[PBEsol ΔSCF on r²SCAN+rVV10 geometries] Ir(111) with a quarter monolayer of O adsorbed at fcc hollows in a (2×2) pattern, Si atom (bonded to 2 N and 2 C) of intact adsorbed SiMe2(NMe2)2, coverage 0.98 per nm² (remark: not checked against measurements; the hole is probably overscreened in this small cell): core-level Si 2p3/2 binding-energy shift (relative to Si bonded to 2 N and 2 C in gaseous SiMe2(NMe2)2, after adding the adsorbate-free surface's work function) = 0.74 eV
[RPBE ΔSCF on r²SCAN+rVV10 geometries] clean C54 TiSi2(001) surface, Si atom (bonded to 4 F, and to Si of the surface) of intact adsorbed SiF4, coverage 0.64 per nm² (remark: not checked against measurements; the thin slab distorts; the surface is metastable, as it has a lower form; a bond of the surface opens): core-level Si 2p3/2 binding-energy shift (relative to Si bonded to 4 F in gaseous SiF4, after adding the adsorbate-free surface's work function) = -5.19 eV
[RPBE ΔSCF on r²SCAN+rVV10 geometries] pristine Ru(0001), Si atom (in C3H9Si; bonded to 3 C, and to 3 Ru of the surface) of reacted SiHMe3 (split into C3H9Si (on Ru) and H (on Ru)), coverage 0.99 per nm² (remark: not checked against measurements; other products may be lower): core-level Si 2p3/2 binding-energy shift (relative to Si bonded to H and 3 C in gaseous SiHMe3, after adding the adsorbate-free surface's work function) = -1.38 eV
[r²SCAN ΔSCF on r²SCAN+rVV10 geometries] pristine am-InGaZnO4 surface, Si atom (in SiH3; bonded to 3 H, and to O of the surface) of reacted SiH4 (split into SiH3 (on O) and H (on Ga)), coverage 0.86 per nm² (remark: not checked against measurements; one small patch, and a learned potential made the glass; other products may be lower): core-level Si 2p3/2 binding-energy shift (relative to Si bonded to 4 H in gaseous SiH4) = -0.78 eV, initial-state part of the Si 2p3/2 shift (relative to Si bonded to 4 H in gaseous SiH4) = 0.54 eV, final-state (screening) part of the Si 2p3/2 shift (relative to Si bonded to 4 H in gaseous SiH4) = -1.32 eV
[r²SCAN ΔSCF on r²SCAN+rVV10 geometries] clean cubic TaN(100) in a distorted geometry, Si atom (bonded to 3 C and Cl) of intact adsorbed SiMe3Cl, coverage 0.65 per nm² (remark: not checked against measurements; the thin slab distorts; the surface is metastable, as it has a lower form; the slab is probably too thin, so it may be 0.4 eV off; at best metastable, as a reacted form is lower; the hole is probably overscreened in this small cell): core-level Si 2p3/2 binding-energy shift (relative to Si bonded to 3 C and Cl in gaseous SiMe3Cl, after adding the adsorbate-free surface's work function) = -1.12 eV, final-state (screening) part of the Si 2p3/2 shift (relative to Si bonded to 3 C and Cl in gaseous SiMe3Cl, after adding the adsorbate-free surface's work function) = -2.25 eV
[HSE06 ΔSCF on r²SCAN+rVV10 geometries] amorphous SiO2 surface at a coverage of 4.1 Si-CH3 groups per nm², Si atom (in a molecule with no bond to the surface; bonded to 3 O and C) of intact adsorbed SiPh(OMe)3, coverage 0.69 per nm² (remark: not checked against measurements; one small patch, and a learned potential made the glass): core-level Si 2p3/2 binding-energy shift (relative to Si bonded to 3 O and C in gaseous SiPh(OMe)3) = -0.69 eV
[HSE06 ΔSCF on r²SCAN+rVV10 geometries] bare monoclinic HfO2(-111), Si atom (in C6H16NSi; bonded to 2 H and N, and to O of the surface) of reacted SiH3(NiPr2) (split into C6H16NSi (on O) and H (on Hf)), coverage 0.76 per nm² (remark: not checked against measurements; other products may be lower): core-level Si 2p3/2 binding-energy shift (relative to Si bonded to 3 H and N in gaseous SiH3(NiPr2)) = 0.26 eV
[RPBE ΔSCF on r²SCAN+rVV10 geometries] pristine CoSi2(111) terminated by a complete Si–Co–Si triple layer, Si atom (in C4H12NSi; bonded to 2 H and N, and to Co of the surface) of reacted SiH3(NEt2) (split into C4H12NSi (on Co and Si) and H (on Co and Si)), coverage 0.91 per nm² (remark: not checked against measurements; other products may be lower): core-level Si 2p3/2 binding-energy shift (relative to Si bonded to 3 H and N in gaseous SiH3(NEt2), after adding the adsorbate-free surface's work function) = -1.25 eV
[RPBE ΔSCF on r²SCAN+rVV10 geometries] pristine Cu(111), Si atom (bonded to 3 H, and to 3 Cu of the surface) of intact adsorbed SiH3, coverage 1.14 per nm² (remark: not checked against measurements): core-level Si 2p3/2 binding-energy shift (relative to Si bonded to 4 H in gaseous SiH4, after adding the adsorbate-free surface's work function) = -2.85 eV
[r²SCAN ΔSCF on r²SCAN+rVV10 geometries] bare MgO(100), Si atom (in C3H9Si; bonded to 3 C, and to O of the surface) of reacted SiMe3Cl (split into C3H9Si (on O) and Cl (on Mg)), coverage 0.71 per nm² (remark: not checked against measurements; other products may be lower): core-level Si 2p3/2 binding-energy shift (relative to Si bonded to 3 C and Cl in gaseous SiMe3Cl) = -1.36 eV, initial-state part of the Si 2p3/2 shift (relative to Si bonded to 3 C and Cl in gaseous SiMe3Cl) = -0.50 eV, final-state (screening) part of the Si 2p3/2 shift (relative to Si bonded to 3 C and Cl in gaseous SiMe3Cl) = -0.86 eV
[PBEsol ΔSCF on r²SCAN+rVV10 geometries] bare β-Si3N4 (0001) surface, Si atom (in ClH2Si; bonded to 2 H and Cl, and to N of the surface) of reacted SiH2Cl2 (split into ClH2Si (on N and Si) and Cl (on Si)), coverage 0.67 per nm² (remark: not checked against measurements; the surface is metastable, as it has a lower form; other products may be lower): core-level Si 2p3/2 binding-energy shift (relative to Si bonded to 2 H and 2 Cl in gaseous SiH2Cl2) = -1.09 eV
[r²SCAN ΔSCF on r²SCAN+rVV10 geometries] clean RuAl(110) slab, Si atom (in SiH2; bonded to 2 H, and to 2 Ru of the surface) of reacted SiH4 (split into SiH2 (on Ru) and 2 × H (on Ru)), coverage 1.00 per nm² (remark: not checked against measurements; other products may be lower): core-level Si 2p3/2 binding-energy shift (relative to Si bonded to 4 H in gaseous SiH4, after adding the adsorbate-free surface's work function) = -3.63 eV, initial-state part of the Si 2p3/2 shift (relative to Si bonded to 4 H in gaseous SiH4, after adding the adsorbate-free surface's work function) = 0.15 eV, final-state (screening) part of the Si 2p3/2 shift (relative to Si bonded to 4 H in gaseous SiH4, after adding the adsorbate-free surface's work function) = -3.78 eV
[RPBE ΔSCF on r²SCAN+rVV10 geometries] pristine W(110), Si atom (in SiH; bonded to H, and to 4 W of the surface) of reacted SiH2Cl2 (split into SiH2 (on W) and 2 × Cl (on W)), coverage 0.88 per nm² (remark: not checked against measurements; other products may be lower): core-level Si 2p3/2 binding-energy shift (relative to Si bonded to 2 H and 2 Cl in gaseous SiH2Cl2, after adding the adsorbate-free surface's work function) = -4.59 eV
[r²SCAN ΔSCF on r²SCAN+rVV10 geometries] bare Si(100) slab with p(2×2) dimer buckling, Si atom (bonded to 4 O) of intact adsorbed Si(OEt)4, coverage 0.85 per nm² (remark: not checked against measurements; at best metastable, as a reacted form is lower): core-level Si 2p3/2 binding-energy shift (relative to Si bonded to 4 O in gaseous Si(OEt)4) = 0.90 eV, initial-state part of the Si 2p3/2 shift (relative to Si bonded to 4 O in gaseous Si(OEt)4) = 2.26 eV, final-state (screening) part of the Si 2p3/2 shift (relative to Si bonded to 4 O in gaseous Si(OEt)4) = -1.36 eV
[RPBE ΔSCF on r²SCAN+rVV10 geometries] (111) surface of TiN with a full oxygen overlayer where the next nitrogen layer would lie and hydrogen on every third oxygen atom, Si atom (in C6H19N2Si, which has no bond to the surface; bonded to 2 N and 2 C) of reacted SiMe2(NMe2)2 (turned into C6H19N2Si (with H from the slab, with no bond to the surface)), coverage 1.08 per nm² (remark: not checked against measurements; an idealized termination; other products may be lower; the hole is probably overscreened in this small cell; a charge-transfer final state, so the main line may lie higher): core-level Si 2p3/2 binding-energy shift (relative to Si bonded to 2 N and 2 C in gaseous SiMe2(NMe2)2, after adding the adsorbate-free surface's work function) = 0.61 eV
[RPBE ΔSCF on r²SCAN+rVV10 geometries] bare (010) surface of NiSi (space group Pnma, b < a and b < c), Si atom (bonded to C and 3 Cl, and to Si of the surface) of intact adsorbed SiMeCl3, coverage 0.89 per nm² (remark: not checked against measurements; the thin slab distorts; the surface is metastable, as it has a lower form; at best metastable, as a reacted form is lower): core-level Si 2p3/2 binding-energy shift (relative to Si bonded to C and 3 Cl in gaseous SiMeCl3, after adding the adsorbate-free surface's work function) = -3.07 eV
[PBEsol ΔSCF on r²SCAN+rVV10 geometries] Mo(110), with half a layer of O in threefold hollows (2×1), Si atom (in C3H9Si; bonded to 3 C, and to O of the surface) of reacted SiMe3(OEt) (split into C3H9Si (on O) and C2H5O (on Mo)), coverage 0.89 per nm² (remark: not checked against measurements; other products may be lower): core-level Si 2p3/2 binding-energy shift (relative to Si bonded to O and 3 C in gaseous SiMe3(OEt), after adding the adsorbate-free surface's work function) = -0.02 eV
[HSE06 ΔSCF on r²SCAN+rVV10 geometries] amorphous Al2O3 with 7.2 OH per nm², Si atom (bonded to 2 F, and to O of the surface) of intact adsorbed SiF2, coverage 0.90 per nm² (remark: not checked against measurements; one small patch, and a learned potential made the glass; the surface is metastable, as it has a lower form; a bond of the surface opens): core-level Si 2p3/2 binding-energy shift (relative to Si bonded to 2 F in gaseous SiF2) = -3.09 eV
[r²SCAN ΔSCF on r²SCAN+rVV10 geometries] pristine Rh(111), Si atom (in C4H13NSi2; bonded to N and 3 C) of reacted SiMe3(NHSiMe3) (split into C4H13NSi2 (on Rh) and 2 × CH3 (on Rh)), coverage 1.01 per nm² (remark: not checked against measurements; other products may be lower; the hole is probably overscreened in this small cell): core-level Si 2p3/2 binding-energy shift (relative to Si bonded to N and 3 C in gaseous SiMe3(NHSiMe3), after adding the adsorbate-free surface's work function) = 0.18 eV, final-state (screening) part of the Si 2p3/2 shift (relative to Si bonded to N and 3 C in gaseous SiMe3(NHSiMe3), after adding the adsorbate-free surface's work function) = -1.71 eV
[r²SCAN ΔSCF on r²SCAN+rVV10 geometries] hydroxylated monoclinic ZrO2(-111), with 4.5 bridging OH per nm², Si atom (in Cl3Si; bonded to 3 Cl, and to O of the surface) of the adsorbed product of the step O-H* + SiCl4 → O-SiCl3* + HCl, coverage 0.75 per nm² (remark: not checked against measurements; the product may have lower forms): core-level Si 2p3/2 binding-energy shift (relative to Si bonded to 4 Cl in gaseous SiCl4) = -2.19 eV, initial-state part of the Si 2p3/2 shift (relative to Si bonded to 4 Cl in gaseous SiCl4) = -1.11 eV, final-state (screening) part of the Si 2p3/2 shift (relative to Si bonded to 4 Cl in gaseous SiCl4) = -1.08 eV
[HSE06 ΔSCF on r²SCAN+rVV10 geometries] AlN(0001), with NH2 on three in four of the top Al atoms and NH3 on the rest, Si atom (in Cl5Si2; bonded to 2 Cl and Si, and to N of the surface) of reacted Si2Cl6 (split into Cl5H2NSi2 (with NH2 from the slab, with no bond to the surface) and Cl (on Al)), coverage 1.00 per nm² (remark: not checked against measurements; the slab has an unscreened polarization field; other products may be lower): core-level Si 2p3/2 binding-energy shift (relative to Si bonded to 3 Cl and Si in gaseous Si2Cl6) = -2.43 eV
[r²SCAN ΔSCF on r²SCAN+rVV10 geometries] GaN(10-10) with one NH2 on each surface Ga atom and one H on each surface N atom, Si atom (in C3H9Si; bonded to 3 C, and to N of the surface) of the adsorbed product of the step N-H* + SiMe3(NMe2) → N-SiMe3* + HNMe2, coverage 1.01 per nm² (remark: not checked against measurements; the product may have lower forms): core-level Si 2p3/2 binding-energy shift (relative to Si bonded to N and 3 C in gaseous SiMe3(NMe2)) = -1.24 eV, initial-state part of the Si 2p3/2 shift (relative to Si bonded to N and 3 C in gaseous SiMe3(NMe2)) = -0.12 eV, final-state (screening) part of the Si 2p3/2 shift (relative to Si bonded to N and 3 C in gaseous SiMe3(NMe2)) = -1.12 eV
[r²SCAN ΔSCF on r²SCAN+rVV10 geometries] bixbyite (Ia-3) Y2O3 with a hydroxylated (111) face carrying bridging OH at an areal density of 3.1 nm⁻², Si atom (in C3H9Si; bonded to 3 C, and to O of the surface) of the adsorbed product of the step O-H* + SiMe3(NMe2) → O-SiMe3* + HNMe2, coverage 0.52 per nm² (remark: not checked against measurements; the product may have lower forms): core-level Si 2p3/2 binding-energy shift (relative to Si bonded to N and 3 C in gaseous SiMe3(NMe2)) = -0.95 eV, initial-state part of the Si 2p3/2 shift (relative to Si bonded to N and 3 C in gaseous SiMe3(NMe2)) = -0.09 eV, final-state (screening) part of the Si 2p3/2 shift (relative to Si bonded to N and 3 C in gaseous SiMe3(NMe2)) = -0.86 eV
[RPBE ΔSCF on r²SCAN+rVV10 geometries] clean NiAl(110) slab, Si atom (bonded to 2 H, and to 2 Ni of the surface) of intact adsorbed SiH2I2, coverage 1.08 per nm² (remark: not checked against measurements; partly dissociated, with a bond stretched by over 18%): core-level Si 2p3/2 binding-energy shift (relative to Si bonded to 2 H and 2 I in gaseous SiH2I2, after adding the adsorbate-free surface's work function) = -3.04 eV